r2SCAN+rVV10 run on orthorhombic CsInO (space group Cmce) finished: absorption of a small sphere in water (400 to 700 nm) = 25 μm²/μm³, absorption of a small sphere in water (700 to 1350 nm) = 3.4 μm²/μm³
r2SCAN+U run on orthorhombic calcium ferrate(IV) (space group Imma) finished: absorption of a small sphere in water (400 to 700 nm) = 16 μm²/μm³, absorption of a small sphere in water (700 to 1350 nm) = 13 μm²/μm³
DFT (r2SCAN) run on monoclinic Pd5Si (space group Cm) finished: absorption of a small sphere in water (400 to 700 nm) = 20 μm²/μm³, absorption of a small sphere in water (700 to 1350 nm) = 4.8 μm²/μm³
DFT (r2SCAN) run on hexagonal Zr3Rh2Au3 (space group P-62m) finished: absorption of a small sphere in water (400 to 700 nm) = 14 μm²/μm³, absorption of a small sphere in water (700 to 1350 nm) = 4.9 μm²/μm³
DFT (r2SCAN) run on tetragonal BaNbRuAs2 (space group I-4m2) finished: absorption of a small sphere in water (400 to 700 nm) = 14 μm²/μm³, absorption of a small sphere in water (700 to 1350 nm) = 6.3 μm²/μm³
DFT (r2SCAN) run on orthorhombic Sr2NiPt2 (space group Immm) finished: absorption of a small sphere in water (400 to 700 nm) = 19 μm²/μm³, absorption of a small sphere in water (700 to 1350 nm) = 7.0 μm²/μm³
DFT (r2SCAN) run on tetragonal manganese disilicide (space group P4/mmm) finished: absorption of a small sphere in water (400 to 700 nm) = 7.5 μm²/μm³, absorption of a small sphere in water (700 to 1350 nm) = 3.8 μm²/μm³
DFT (r2SCAN) run on hexagonal IrGa2Al6 (space group P-62m) finished: absorption of a small sphere in water (400 to 700 nm) = 7.6 μm²/μm³, absorption of a small sphere in water (700 to 1350 nm) = 4.2 μm²/μm³
DFT (r2SCAN) run on TaNb2W (space group F-43m) finished: absorption of a small sphere in water (400 to 700 nm) = 13 μm²/μm³, absorption of a small sphere in water (700 to 1350 nm) = 5.0 μm²/μm³
DFT (r2SCAN) run on Ta6S (space group C2/c) finished: absorption of a small sphere in water (400 to 700 nm) = 11 μm²/μm³, absorption of a small sphere in water (700 to 1350 nm) = 3.8 μm²/μm³
r2SCAN+rVV10 run on monoclinic Sr6PS2Br3 (space group C2/m) finished: absorption of a small sphere in water (400 to 700 nm) = 4.5 μm²/μm³, absorption of a small sphere in water (700 to 1350 nm) = 36 μm²/μm³
DFT (r2SCAN) run on tetragonal Au5As (space group P4/mmm) finished: absorption of a small sphere in water (400 to 700 nm) = 21 μm²/μm³, absorption of a small sphere in water (700 to 1350 nm) = 2.3 μm²/μm³
DFT (r2SCAN) run on VCr (space group Imma) finished: absorption of a small sphere in water (400 to 700 nm) = 7.3 μm²/μm³, absorption of a small sphere in water (700 to 1350 nm) = 5.8 μm²/μm³
DFT (r2SCAN) run on hexagonal MgZnIn (space group P6_3/mmc) finished: absorption of a small sphere in water (400 to 700 nm) = 5.7 μm²/μm³, absorption of a small sphere in water (700 to 1350 nm) = 1.3 μm²/μm³
DFT (r2SCAN) run on tetragonal La2Rh3GaSi4 (space group P-4m2) finished: absorption of a small sphere in water (400 to 700 nm) = 18 μm²/μm³, absorption of a small sphere in water (700 to 1350 nm) = 6.5 μm²/μm³
DFT (r2SCAN) run on monoclinic Ba3Ga4Ge4 (space group C2/m) finished: absorption of a small sphere in water (400 to 700 nm) = 14 μm²/μm³, absorption of a small sphere in water (700 to 1350 nm) = 5.8 μm²/μm³
DFT (r2SCAN) run on tetragonal YMg2Ni2 (space group I4/mmm) finished: absorption of a small sphere in water (400 to 700 nm) = 17 μm²/μm³, absorption of a small sphere in water (700 to 1350 nm) = 4.9 μm²/μm³
r2SCAN+rVV10 run on SnBi2Se (space group P21/m) finished: absorption of a small sphere in water (400 to 700 nm) = 16 μm²/μm³, absorption of a small sphere in water (700 to 1350 nm) = 3.8 μm²/μm³
DFT (r2SCAN) run on TaNb2Mn (space group I4/mmm) finished: absorption of a small sphere in water (400 to 700 nm) = 11 μm²/μm³, absorption of a small sphere in water (700 to 1350 nm) = 3.9 μm²/μm³
DFT (r2SCAN) run on monoclinic Ti4IrIn (space group C2/m) finished: absorption of a small sphere in water (400 to 700 nm) = 13 μm²/μm³, absorption of a small sphere in water (700 to 1350 nm) = 3.7 μm²/μm³
DFT (r2SCAN) run on tetragonal Cu4AgZn8 (space group I4/mmm) finished: absorption of a small sphere in water (400 to 700 nm) = 9.8 μm²/μm³, absorption of a small sphere in water (700 to 1350 nm) = 2.6 μm²/μm³
DFT (r2SCAN) run on cubic CoNi3Si8 (space group Pm-3m) finished: absorption of a small sphere in water (400 to 700 nm) = 7.7 μm²/μm³, absorption of a small sphere in water (700 to 1350 nm) = 9.7 μm²/μm³
DFT (r2SCAN) run on RhRuO4 (space group I41md) finished: absorption of a small sphere in water (400 to 700 nm) = 19 μm²/μm³, absorption of a small sphere in water (700 to 1350 nm) = 9.7 μm²/μm³
DFT (r2SCAN) run on tetragonal Co4Ga3Ge (space group P4/mmm) finished: absorption of a small sphere in water (400 to 700 nm) = 18 μm²/μm³, absorption of a small sphere in water (700 to 1350 nm) = 7.7 μm²/μm³
DFT (r2SCAN) run on monoclinic Sc6SiAs2S3 (space group C2/m) finished: absorption of a small sphere in water (400 to 700 nm) = 16 μm²/μm³, absorption of a small sphere in water (700 to 1350 nm) = 12 μm²/μm³
DFT (r2SCAN) run on tetragonal Hf4SnSi (space group P4/mcc) finished: absorption of a small sphere in water (400 to 700 nm) = 15 μm²/μm³, absorption of a small sphere in water (700 to 1350 nm) = 5.6 μm²/μm³
r2SCAN+rVV10 run on monoclinic Y6Bi3Sb2Te (space group C2/m) finished: absorption of a small sphere in water (400 to 700 nm) = 11 μm²/μm³, absorption of a small sphere in water (700 to 1350 nm) = 4.0 μm²/μm³
DFT (r2SCAN) run on tetragonal ZrAuSn2 (space group P4/nmm) finished: absorption of a small sphere in water (400 to 700 nm) = 12 μm²/μm³, absorption of a small sphere in water (700 to 1350 nm) = 4.2 μm²/μm³
DFT (r2SCAN) run on Sc2Pd5Au (space group Pbam) finished: absorption of a small sphere in water (400 to 700 nm) = 8.1 μm²/μm³, absorption of a small sphere in water (700 to 1350 nm) = 1.9 μm²/μm³
DFT (r2SCAN) run on tetragonal LiBa2Cu3Sb4 (space group P-4m2) finished: absorption of a small sphere in water (400 to 700 nm) = 13 μm²/μm³, absorption of a small sphere in water (700 to 1350 nm) = 12 μm²/μm³
DFT (r2SCAN) run on orthorhombic MoPt2Ge3 (space group Pmc2_1) finished: absorption of a small sphere in water (400 to 700 nm) = 9.1 μm²/μm³, absorption of a small sphere in water (700 to 1350 nm) = 3.6 μm²/μm³
DFT (r2SCAN) run on cubic MnIr2Zn (space group Fm-3m) finished: absorption of a small sphere in water (400 to 700 nm) = 11 μm²/μm³, absorption of a small sphere in water (700 to 1350 nm) = 3.7 μm²/μm³